Calculated properties

1. ordered Hf0.0625Ti0.9375S2 (R-3m, rhombohedral): r2SCANh magnetization M 0.00 μ_B/atom
2. Er4Pb2C (I4/mmm, tetragonal): r²SCAN mass density 10.21 g/cm³, decomposition energy (negative if stable) -23 meV per atom, DOS at EF 0.07 per eV per atom
3. Sr7PbCu8O16 (I4/mmm, tetragonal): r2SCAN+U volume per atom 13.3 Å3/atom
4. Cs2Mo3O10 (C2/c, monoclinic): derived from HSE06, and from the study of self-trapping (r2SCAN, with the carrier's self-interaction removed), with any spin-orbit correction calculated electron polaron level relative to the valence band maximum, with any spin-orbit correction to Eg 3.27 eV
5. pyrochlore Ca2Ir2O7: r2SCAN+rVV10 magnetization M 0.08 μ_B/atom
6. NiIr3 (I4/mmm, tetragonal), Sr at infinite dilution: r²SCAN dilute heat of solution of Sr 3.23 eV, dissolution energy of strontium at saturation 4.36 eV, volume change per Sr solute atom 12.2 Å3
7. Mn3Fe3Ge2 (P-6m2), (10-10) surface: r²SCAN (remark: on the MnGe side of (10−10), next to Fe and Mn) r²SCAN co-adsorption energy of adjacent N2 fragments -1.83 eV
8. ScPd7Ge2 (I4/mmm, tetragonal), H in an interstitial position: r²SCAN interstitial hydrogen binding energy -0.07 eV, relaxation volume of one H interstitial 1.7 Å3, change in total cell magnetisation on addition of one hydrogen atom 0.00 Bohr magnetons
9. Cs4MnF6 (R-3c, rhombohedral), gap: HSE06, wavelength: 589, thickness: 500: r2SCAN+U calculated Kane energy EP of the lowest direct interband transition 0.00 eV
10. Y3Ge6N11 (P4bm): HSE06 calculated energy band gap 4.07 eV
11. CaScBi (I4/mmm): revTPSS formation enthalpy -0.73 eV/atom
12. Ti5VC3(11-1) (C2/m, monoclinic): the study of adsorption in BEEF-vdW (on RPBE's structures) BEEF-vdW ensemble uncertainty in the H adsorption energy 0.11 eV